compound  symmetry  system  method  remark  substitution energy [eV]
Ru4GeSi3  R3  Al substituting for Ge, 1 in 4  PET-OMAD-S+D3(BJ) (machine-learned potential)  -  -0.48
zinc-blende GaBi  F-43m  Ge substituting for Ga, 1 in 16  DFT (PBEsol)  -  0.56
Mg3F2Br4  I4/mmm  S substituting for Br, 1 in 16  DFT (PBEsol)  -  2.28
PbRe2O6  R-3m, No. 166  Bi replacing Re, 1 in 6  DFT (PBE)  doubtful  1.30